{"formula": "Lu3Ni25", "sg": "P3m1, trigonal", "xc": "r²SCAN", "magnetic moment [μB/atom]": 0.47}
{"formula": "TiRe(210) surface", "sg": "Pm-3m, cubic", "xc": "GGA-PBEsol", "surface energy [J/m2]": 3.21}
{"formula": "Mg3ZnSc8Se16", "sg": "P-4m2", "xc": "r2SCAN+rVV10", "shear modulus [GPa]": 24, "Young's modulus [GPa]": 65}
{"formula": "ZrSeS", "sg": "P-3m1, trigonal", "xc": "r²SCAN", "formation energy [eV/atom]": -1.68}